Computed values

With BEEF-vdW, we obtain for stannite Cu2CdSnS4 (I-42m) a cell volume per atom of 22.3 Å³ per atom. Calculations on Co3InN (Pm-3m) with GAM yield a cell volume per atom of 11.6 Å³ per atom. Calculations on Ca3NF3 (P2_1/m) with r2SCAN yield a cell volume per atom of 15.1 Å³ per atom. Calculations on B2Al3N3P2 (R3m) with HSE06 yield a cell volume per atom of 11.3 Å³ per atom.